Relaxed structures from a DFT study of interstitial Si at the C core of the 90° Shockley partial in SiC (F-43m)

They can include metastable forms and reference structures, such as a clean host or a free molecule. Learned potentials proposed many of the starting structures, and made any amorphous part.

The defect in the dipole's cell (C288Si289, charge -2), relaxed in r2SCAN:
577
Lattice="15.0888 -15.1411 0.0158 16.9147 15.1411 -0.0209 0 0 12.3218" pbc="T T T"
Si 17.469 -12.288 0.011
C 8.461 -7.846 0.007
C 15.628 -5.373 0.006
C 20.897 -5.412 0.003
Si 22.661 -4.806 0.011
Si 6.597 -4.692 0.006
Si 17.412 -4.747 0.006
C 22.656 -2.95 0.02
C 17.495 -2.882 0.008
C 6.52 -2.802 0.004
C 12.18 -2.817 0
Si 24.369 -2.263 0.044
Si 2.874 -2.199 0.009
Si 14.019 -2.194 0.005
Si 19.294 -2.231 0.008
C 19.53 -0.431 0.002
C 2.625 -0.311 0.033
C 14.273 -0.313 0.007
Si 22.359 0.189 0.003
Si 0.823 0.321 0.007
Si 16.085 0.311 0.001
Si 6.053 0.359 0.016
C 21.899 2.104 0.01
C 16.291 2.206 0.005
Si 18.114 2.816 0.009
Si 23.686 2.823 0.004
Si 12.829 2.902 0
C 18.169 4.719 0.003
C 23.609 4.73 -0.001
C 12.871 4.768 -0.003
Si 19.975 5.324 0.006
Si 14.635 5.382 -0.002
Si 25.397 5.38 -0.008
C 19.977 7.237 -0.002
C 14.636 7.262 -0.005
Si 16.402 7.887 -0.007
Si 21.761 7.882 -0.001
C 16.361 9.777 -0.013
C 21.731 9.787 -0.009
Si 18.126 10.405 -0.013
C 18.031 12.296 -0.018
C 24.245 -0.352 0.07
Si 10.906 0.505 0.139
Si 8.812 0.508 1.166
C 9.401 -2.726 1.447
C 13.076 -12.92 1.548
C 14.754 -10.402 1.548
C 20.037 -10.375 1.529
Si 16.516 -9.774 1.547
Si 11.189 -9.74 1.55
C 16.488 -7.894 1.545
C 21.776 -7.893 1.533
C 11.157 -7.841 1.543
Si 18.255 -7.266 1.545
Si 23.546 -7.292 1.539
Si 12.946 -7.23 1.546
C 18.263 -5.398 1.547
C 23.533 -5.448 1.543
C 7.548 -5.289 1.543
C 12.963 -5.337 1.547
Si 25.298 -4.846 1.523
Si 9.363 -4.652 1.505
Si 14.764 -4.725 1.547
C 25.279 -3.018 1.5
Si 16.67 -2.212 1.542
Si 26.937 -2.242 1.531
Si 11.327 -2.146 1.527
C 16.885 -0.328 1.549
C 26.815 -0.328 1.508
Si 18.745 0.259 1.49
Si 30.193 0.323 1.527
Si 25.095 0.438 1.456
C 3.27 2.224 1.534
C 13.65 2.222 1.54
C 19.002 2.167 1.531
C 8.452 2.32 1.466
C 24.664 2.281 1.529
Si 20.879 2.727 1.524
Si 15.437 2.846 1.541
Si 4.99 2.9 1.516
Si 10.205 2.95 1.523
Si 26.424 2.896 1.533
C 15.501 4.737 1.538
C 20.884 4.669 1.53
C 10.225 4.796 1.532
C 26.331 4.78 1.533
Si 22.686 5.315 1.547
Si 6.703 5.397 1.505
Si 11.994 5.387 1.535
Si 17.288 5.357 1.536
C 11.989 7.249 1.534
C 22.679 7.25 1.538
C 17.295 7.254 1.533
Si 13.744 7.886 1.531
Si 19.077 7.878 1.532
C 13.705 9.767 1.526
C 19.042 9.78 1.529
Si 15.456 10.404 1.525
Si 20.819 10.426 1.529
C 15.367 12.293 1.517
Si 17.108 12.931 1.52
C 16.904 14.824 1.522
Si 14.833 -12.291 1.551
Si 7.551 -7.221 1.552
Si 20.033 -4.79 1.55
C 20.074 -2.935 1.558
C 3.824 -2.816 1.552
C 14.852 -2.838 1.552
Si 21.831 -2.362 1.59
Si 5.607 -2.146 1.566
C 5.341 -0.259 1.613
C 11.743 -0.297 1.589
Si 3.488 0.34 1.565
Si 13.489 0.329 1.561
C 22.124 -0.547 1.747
Si 23.72 -0.508 2.799
C 9.086 -0.275 2.892
Si 8.594 -2.101 3.02
Si 7.585 2.946 3.014
C 7.586 4.797 3.04
C 15.729 -12.927 3.092
Si 17.475 -12.29 3.094
C 12.087 -10.388 3.09
C 17.403 -10.41 3.087
Si 13.859 -9.766 3.089
Si 19.155 -9.77 3.081
C 8.45 -7.864 3.091
C 13.832 -7.875 3.086
C 19.126 -7.907 3.083
Si 15.611 -7.255 3.086
Si 20.889 -7.294 3.079
Si 10.245 -7.214 3.081
C 20.878 -5.454 3.086
C 15.629 -5.37 3.087
C 10.252 -5.29 3.069
Si 22.644 -4.881 3.101
Si 12.074 -4.695 3.087
Si 17.412 -4.746 3.087
Si 6.648 -4.636 3.089
C 22.628 -3.077 3.118
C 17.488 -2.866 3.091
C 27.835 -2.866 3.069
C 12.146 -2.8 3.098
C 6.641 -2.669 3.09
Si 24.405 -2.551 3.066
Si 19.277 -2.255 3.093
Si 2.866 -2.202 3.086
Si 14.003 -2.189 3.093
C 19.446 -0.365 3.098
C 2.634 -0.31 3.088
C 14.262 -0.307 3.119
C 29.369 -0.314 3.075
Si 21.22 0.231 3.126
Si 0.836 0.321 3.077
Si 10.858 0.35 3.091
Si 16.074 0.315 3.091
Si 27.55 0.319 3.07
C 21.713 2.111 3.102
C 11.018 2.239 3.058
C 16.292 2.207 3.079
C 27.317 2.225 3.08
C 5.829 2.347 3.068
Si 23.64 2.689 3.114
Si 18.113 2.817 3.065
Si 12.796 2.858 3.074
Si 29.083 2.854 3.075
C 12.851 4.739 3.075
C 18.173 4.721 3.072
C 23.586 4.656 3.092
Si 19.978 5.33 3.065
Si 9.349 5.402 3.067
Si 14.625 5.366 3.075
Si 25.381 5.351 3.078
C 19.986 7.249 3.068
C 9.34 7.251 3.071
C 14.629 7.251 3.071
Si 11.103 7.864 3.074
Si 16.398 7.881 3.071
Si 21.777 7.896 3.072
C 11.077 9.72 3.074
C 16.357 9.771 3.065
C 21.762 9.825 3.068
Si 12.811 10.389 3.066
Si 18.122 10.402 3.066
C 18.026 12.293 3.061
Si 14.465 12.932 3.057
Si 6.018 0.498 3.217
Si 8.108 0.511 4.252
C 8.445 2.318 4.55
C 13.074 -12.925 4.637
Si 14.832 -12.294 4.636
C 14.751 -10.405 4.631
C 20.036 -10.373 4.63
Si 11.167 -9.763 4.628
Si 16.515 -9.776 4.629
C 11.146 -7.858 4.621
C 16.487 -7.894 4.627
C 21.779 -7.895 4.619
Si 18.255 -7.266 4.624
Si 23.549 -7.293 4.633
Si 7.545 -7.228 4.629
Si 12.938 -7.24 4.624
C 23.54 -5.452 4.642
C 18.263 -5.397 4.627
C 7.545 -5.296 4.629
C 12.961 -5.348 4.622
Si 20.035 -4.791 4.626
Si 25.292 -4.823 4.65
Si 9.358 -4.658 4.621
Si 14.762 -4.73 4.626
C 25.274 -2.984 4.647
C 20.075 -2.935 4.635
C 3.806 -2.836 4.62
C 14.853 -2.845 4.629
C 9.392 -2.731 4.619
Si 16.662 -2.213 4.629
Si 26.933 -2.249 4.603
Si 5.572 -2.147 4.627
C 23.475 -0.552 4.604
C 26.693 -0.356 4.567
C 16.876 -0.328 4.636
Si 3.425 0.331 4.649
Si 18.67 0.299 4.632
Si 30.209 0.32 4.606
C 3.264 2.223 4.623
C 13.638 2.224 4.621
C 18.954 2.19 4.621
Si 15.433 2.844 4.617
Si 20.8 2.796 4.616
Si 26.374 2.837 4.63
Si 4.987 2.904 4.62
Si 10.201 2.904 4.597
C 15.5 4.735 4.616
C 20.856 4.706 4.614
C 26.304 4.74 4.617
C 10.222 4.767 4.603
Si 22.666 5.321 4.616
Si 6.705 5.394 4.593
Si 11.988 5.379 4.615
Si 17.287 5.354 4.612
C 11.985 7.246 4.615
C 17.294 7.25 4.611
C 22.672 7.251 4.612
Si 13.745 7.88 4.611
Si 19.076 7.873 4.609
C 13.707 9.756 4.604
C 19.037 9.772 4.605
Si 15.457 10.399 4.605
Si 20.813 10.416 4.606
C 15.37 12.287 4.598
Si 17.113 12.929 4.603
C 16.927 14.824 4.604
Si 21.847 -2.355 4.655
Si 11.281 -2.15 4.653
C 21.96 -0.503 4.666
C 5.167 -0.286 4.682
C 11.557 -0.266 4.697
Si 13.42 0.342 4.652
C 24.605 2.178 4.713
Si 24.938 0.32 5.142
C 7.826 -0.284 5.961
C 10.264 -5.322 6.149
C 27.832 -2.9 6.144
Si 8.313 -2.137 6.093
C 29.37 -0.331 6.133
Si 27.559 0.264 6.107
C 5.882 2.251 6.144
Si 7.595 2.932 6.102
C 7.586 4.784 6.126
Si 9.351 5.385 6.144
C 16.362 9.772 6.148
C 21.73 9.786 6.148
Si 12.814 10.371 6.144
Si 18.127 10.401 6.148
C 18.032 12.292 6.145
Si 14.459 12.912 6.136
C 15.729 -12.927 6.176
Si 17.473 -12.287 6.175
C 12.066 -10.408 6.17
C 17.405 -10.402 6.169
Si 13.846 -9.775 6.17
Si 19.156 -9.748 6.163
C 8.444 -7.873 6.171
C 13.823 -7.882 6.167
C 19.136 -7.881 6.163
Si 15.606 -7.256 6.167
Si 20.905 -7.263 6.159
Si 10.24 -7.234 6.161
C 15.627 -5.37 6.168
C 20.914 -5.403 6.163
Si 22.689 -4.795 6.178
Si 6.596 -4.694 6.167
Si 12.08 -4.712 6.163
Si 17.413 -4.743 6.166
C 17.491 -2.859 6.172
C 22.714 -2.94 6.188
C 6.52 -2.803 6.165
C 12.175 -2.822 6.163
Si 2.875 -2.201 6.171
Si 14.011 -2.197 6.169
Si 19.283 -2.237 6.167
Si 24.44 -2.192 6.154
C 2.632 -0.313 6.2
C 14.263 -0.315 6.172
C 19.472 -0.346 6.173
Si 0.834 0.32 6.177
Si 16.062 0.317 6.17
Si 21.28 0.266 6.159
Si 6.054 0.358 6.178
C 16.279 2.208 6.164
C 21.664 2.16 6.158
C 27.285 2.169 6.166
C 11.076 2.348 6.154
Si 18.09 2.83 6.163
Si 23.53 2.762 6.191
Si 29.058 2.834 6.158
Si 12.831 2.903 6.16
C 18.163 4.726 6.16
C 23.553 4.691 6.166
C 12.872 4.77 6.158
Si 19.963 5.341 6.158
Si 25.357 5.337 6.154
Si 14.637 5.381 6.158
C 9.344 7.233 6.151
C 19.973 7.244 6.154
C 14.637 7.261 6.154
Si 11.103 7.859 6.161
Si 16.404 7.883 6.153
Si 21.76 7.88 6.152
C 11.077 9.715 6.173
Si 10.907 0.505 6.3
C 25.165 -0.434 6.859
Si 8.812 0.507 7.327
C 26.63 -0.472 7.547
C 9.399 -2.729 7.609
C 22.097 -0.389 7.64
C 8.454 2.32 7.627
C 13.072 -12.931 7.707
Si 14.829 -12.295 7.711
C 14.75 -10.405 7.708
C 20.039 -10.373 7.69
Si 11.137 -9.799 7.708
Si 16.515 -9.772 7.707
C 11.131 -7.881 7.704
C 16.491 -7.888 7.706
C 21.778 -7.891 7.695
Si 12.929 -7.251 7.707
Si 18.261 -7.255 7.703
Si 23.548 -7.295 7.702
Si 7.544 -7.225 7.712
C 23.535 -5.457 7.707
C 12.954 -5.351 7.709
C 18.278 -5.379 7.704
C 7.545 -5.292 7.703
Si 20.055 -4.761 7.701
Si 25.272 -4.806 7.731
Si 9.36 -4.656 7.667
Si 14.759 -4.73 7.71
C 20.112 -2.883 7.701
C 3.825 -2.818 7.713
C 14.849 -2.84 7.715
Si 21.889 -2.288 7.697
Si 26.933 -2.325 7.693
Si 16.664 -2.209 7.714
Si 5.608 -2.146 7.727
Si 11.325 -2.148 7.689
C 16.873 -0.323 7.72
Si 3.492 0.34 7.728
Si 13.485 0.329 7.727
Si 18.685 0.3 7.719
Si 30.18 0.313 7.681
C 3.274 2.225 7.695
C 13.652 2.221 7.704
C 18.954 2.193 7.71
Si 26.271 2.73 7.698
Si 15.437 2.847 7.711
Si 20.795 2.804 7.711
Si 4.993 2.901 7.677
Si 10.206 2.949 7.685
C 15.503 4.737 7.701
C 20.852 4.71 7.706
C 26.252 4.676 7.691
C 10.226 4.795 7.696
Si 22.658 5.334 7.709
Si 6.704 5.399 7.666
Si 11.995 5.387 7.698
Si 17.29 5.357 7.705
C 11.989 7.249 7.701
C 17.296 7.252 7.697
C 22.669 7.259 7.697
Si 13.746 7.882 7.695
Si 19.078 7.877 7.698
C 13.706 9.759 7.692
C 19.043 9.778 7.692
Si 15.456 10.397 7.688
Si 20.82 10.425 7.689
C 15.364 12.284 7.679
Si 17.105 12.927 7.683
C 16.897 14.82 7.683
C 25.223 -2.968 7.752
C 5.344 -0.259 7.776
C 11.741 -0.298 7.752
C 24.37 2.132 7.768
Si 23.86 0.244 7.952
C 9.085 -0.276 9.053
C 15.732 -12.927 9.248
C 12.066 -10.412 9.244
C 17.405 -10.406 9.246
Si 13.846 -9.777 9.246
Si 19.158 -9.764 9.24
C 8.446 -7.871 9.249
C 13.826 -7.883 9.245
C 19.132 -7.896 9.241
Si 15.609 -7.255 9.245
Si 20.895 -7.278 9.236
Si 10.238 -7.222 9.24
C 15.634 -5.369 9.246
C 20.89 -5.429 9.24
C 10.25 -5.296 9.229
Si 22.655 -4.849 9.235
Si 12.072 -4.699 9.248
Si 17.421 -4.738 9.246
Si 6.648 -4.635 9.249
C 22.649 -3.033 9.23
C 17.507 -2.856 9.247
C 27.826 -2.891 9.249
Si 2.866 -2.202 9.247
Si 19.301 -2.232 9.247
Si 8.593 -2.101 9.181
C 2.632 -0.311 9.248
C 19.522 -0.348 9.248
C 29.3 -0.328 9.19
Si 21.327 0.248 9.206
Si 0.833 0.321 9.234
Si 27.435 0.272 9.151
C 11.019 2.238 9.22
C 27.273 2.178 9.209
C 5.831 2.348 9.229
Si 29.052 2.828 9.214
Si 7.586 2.947 9.175
Si 12.797 2.856 9.237
C 12.853 4.735 9.235
C 7.587 4.798 9.201
Si 25.361 5.341 9.235
Si 9.349 5.402 9.23
Si 14.626 5.365 9.24
C 9.339 7.251 9.234
C 14.631 7.25 9.235
C 19.985 7.251 9.243
Si 11.103 7.864 9.24
Si 16.4 7.88 9.236
Si 21.774 7.903 9.238
C 11.073 9.72 9.249
C 16.359 9.77 9.229
C 21.761 9.829 9.23
Si 12.81 10.374 9.237
Si 18.123 10.4 9.229
C 18.026 12.292 9.222
Si 14.45 12.92 9.213
Si 17.477 -12.288 9.252
C 12.146 -2.803 9.259
C 6.641 -2.668 9.25
Si 24.337 -2.347 9.307
Si 14.003 -2.19 9.259
C 14.263 -0.307 9.283
Si 10.857 0.349 9.254
Si 16.075 0.318 9.276
C 21.677 2.144 9.257
C 16.292 2.209 9.255
Si 18.112 2.821 9.268
Si 23.541 2.782 9.295
C 18.172 4.723 9.25
C 23.554 4.704 9.265
Si 19.975 5.333 9.258
Si 6.019 0.499 9.378
C 23.835 -0.528 9.674
Si 8.107 0.511 10.414
C 22.362 -0.539 10.498
C 26.73 -0.344 10.745
Si 30.175 0.317 10.74
C 8.444 2.319 10.71
C 16.906 14.825 10.749
C 13.068 -12.927 10.775
Si 14.829 -12.296 10.785
C 14.75 -10.405 10.786
C 20.036 -10.37 10.789
Si 11.171 -9.762 10.784
Si 16.515 -9.774 10.786
C 11.149 -7.856 10.779
C 16.49 -7.891 10.785
C 21.777 -7.888 10.777
Si 18.259 -7.26 10.782
Si 23.545 -7.281 10.788
Si 7.548 -7.22 10.789
Si 12.941 -7.239 10.784
C 18.272 -5.388 10.785
C 23.528 -5.431 10.792
C 7.546 -5.291 10.788
C 12.964 -5.346 10.782
Si 20.045 -4.774 10.781
Si 25.278 -4.801 10.802
Si 9.36 -4.655 10.78
Si 14.766 -4.728 10.787
C 20.1 -2.91 10.78
C 25.228 -2.938 10.827
C 3.806 -2.835 10.781
C 14.862 -2.844 10.788
C 9.392 -2.729 10.779
Si 21.868 -2.34 10.757
Si 16.68 -2.21 10.795
Si 26.921 -2.244 10.777
Si 5.572 -2.147 10.787
Si 11.282 -2.149 10.813
C 5.166 -0.285 10.843
C 16.911 -0.327 10.789
Si 3.424 0.332 10.808
Si 13.421 0.342 10.816
Si 18.766 0.264 10.841
C 3.264 2.225 10.783
C 13.638 2.224 10.785
C 18.993 2.174 10.809
C 24.605 2.188 10.787
Si 20.854 2.741 10.828
Si 15.434 2.844 10.788
Si 26.377 2.837 10.763
Si 4.987 2.906 10.78
Si 10.2 2.903 10.758
C 15.499 4.736 10.782
C 20.875 4.681 10.803
C 26.306 4.742 10.77
C 10.221 4.767 10.764
Si 22.669 5.348 10.797
Si 6.705 5.398 10.751
Si 11.991 5.372 10.774
Si 17.287 5.355 10.786
C 11.991 7.233 10.77
C 17.294 7.251 10.777
C 22.671 7.268 10.78
Si 13.746 7.878 10.775
Si 19.076 7.875 10.779
C 13.71 9.757 10.772
C 19.038 9.773 10.77
Si 15.457 10.401 10.766
Si 20.813 10.417 10.769
C 15.367 12.291 10.756
Si 17.109 12.931 10.759
C 11.557 -0.266 10.858
Si 24.935 0.286 10.86
C 7.825 -0.284 12.122
C 15.723 -12.926 12.331
C 12.086 -10.386 12.327
C 17.403 -10.404 12.328
Si 13.859 -9.765 12.328
Si 19.153 -9.75 12.322
C 13.83 -7.874 12.326
C 19.131 -7.885 12.323
Si 15.61 -7.255 12.327
Si 20.899 -7.268 12.319
Si 10.255 -7.215 12.32
C 10.271 -5.31 12.308
Si 12.087 -4.704 12.322
C 27.829 -2.866 12.312
Si 8.314 -2.135 12.253
C 29.38 -0.318 12.293
Si 27.587 0.316 12.276
C 27.324 2.222 12.302
C 5.881 2.252 12.305
C 11.074 2.348 12.314
Si 7.594 2.933 12.262
Si 29.088 2.856 12.303
C 7.584 4.785 12.285
Si 9.349 5.389 12.302
C 9.341 7.239 12.306
Si 11.108 7.847 12.305
C 11.087 9.695 12.298
Si 12.812 10.385 12.305
Si 14.464 12.927 12.293
